Computed values

Formula & Space group & Theory & Result \\
\hline
orthorhombic YCoSn & Pnma & DFT-r2SCAN & E$_f$ -0.50 eV per atom \\
tetragonal CsCuO & I4/mmm & r²SCAN+rVV10 & K$_0$ 30 GPa \\